{"formula": "bare Co(0001) slab", "case": "surface Co atom (bonded to H and 9 Co, and to Ge of the adsorbate; 0.1 Å above the adsorbate-free surface's top heavy atom; one of 3 alike) beside reacted GeH4 (split into GeH (on Co) and 3 × H (on Co)), coverage 1.19 × 10¹⁴ cm⁻²", "xc": "PBEsol ΔSCF on r2SCAN+rVV10 geometries", "remark": "its lab check passed, but had no case like this; other products may be lower; about the mean of a spin-split line", "core-level Co 2p3/2 binding-energy shift (relative to the substrate's own line) [eV]": -0.12}
{"formula": "CoSi2(111) (bare, Si-Co-Si termination)", "case": "surface Co atom (bonded to 7 Si, and to O of the adsorbate; 0.5 Å below the adsorbate-free surface's top heavy atom; one of 2 alike) beside intact adsorbed O3, coverage 0.91 × 10¹⁴ cm⁻²", "xc": "PBEsol ΔSCF on r2SCAN+rVV10 geometries", "remark": "its lab check passed, but had no case like this; at best metastable, as a reacted form is lower", "core-level Co 2p3/2 binding-energy shift (relative to the substrate's own line) [eV]": -0.21}